DFT results

When Mn3O4 (space group Fd-3m) (at 8 GPa) is calculated with WC (remark: doubtful), the density of states within about 0.4 eV of the Fermi energy is 0.645 states/eV per atom and the spin polarization near the Fermi level is 42.71 %.